Simulation summary

crystal, symmetry, case, method, remark, result
Ni₅AuInCo, "Immm, orthorhombic", -, BEEF-vdW, -, calculated energy gap 0.0 eV
Cd2Hg4Se3Te3, Cm, "neutral Te vacancy (next to 1 Cd and 3 Hg), 36-atom cell", HSE12s, -, calculated largest gap near EF 1.105 eV; calculated occupied-unoccupied gap 1.105 eV
half-Heusler TaIrGe, -, -, LDA, -, electron band mass 0.27 m_0
RhAsTe(001), "P2₁3, cubic", film 15.4 angstroms in thickness, HSE06, -, ionization potential 5.2 eV
ε-Fe2N-type ditungsten carbide, -, -, MACE-MPA-0 (machine-learned potential), -, average volume per atom 13 A^3/atom
SnPt₂O₆, -, "neutral oxygen-site vacancy (V_O) (next to 3 Pt) in a sheet, 27-atom cell, chemical potentials of the pure elements", r²SCAN, -, formation energy E_f 2.5 eV
Ge₄SiC, "I-4m2, tetragonal", "neutral antisite silicon on the germanium sublattice (Si_Ge) (next to 2 Ge and 2 Si), 30-atom cell, chemical potentials of the pure elements", r²SCAN, -, formation energy E_f -0.1 eV
Pb2SnSe3, P2/m, "S substituting for Se (site 3 of 4), 1 in 12", PBEsol, -, lattice parameter a 6.066 Å; b-axis length 6.021 Å; c lattice constant 9.586 Å; mean distance between the dopant and its 6 nearest neighbours 2.986 Å; change in average atomic volume -0.272 %
TaW₂MoSe₈, "Cm, monoclinic", -, r2SCAN+D3(BJ)-ATM, -, density of states N(E) averaged over approximately EF ± 0.4 eV 0.252 states/eV per atom
Cd8S3Se5, P3m1, "neutral Cd vacancy (site 5 of 8), 48-atom cell, from the pure elements", HSE06, doubtful: it includes the strain energy of another functional's geometry, formation energy E_f 4.5 eV
ThNiPb(110), "F-43m, cubic", film 13.9 angstroms in thickness, r²SCAN, -, electron affinity 3.4 eV
SrMg₄Ag₂(001), "P4₂/mnm, tetragonal", film 6.8 angstroms in thickness, HSE12s, -, work function 3.3 eV